{"compound": "SnGeS2Se2", "space_group": "P2/m", "system": "nanosheet, 1-layer slab", "method": "HSE03", "ionization energy [eV]": 6.22}
{"compound": "SrGaAl2As", "space_group": "P3m1", "system": "(11-20) surface, 4.2 Å film", "method": "DFT (LDA)", "ionization energy [eV]": 4.09}
{"compound": "lithium gallium oxide (LiGaO2)", "space_group": "P4/mmm", "system": "(1 1 0) surface, 8.5 Å slab", "method": "PBE+D3(BJ)", "ionization energy [eV]": 5.74}
{"compound": "GaInAs2", "space_group": "P3m1", "system": "(11-20) surface, 8.3 Å slab", "method": "DFT-PBEsol", "ionization energy [eV]": 5.14}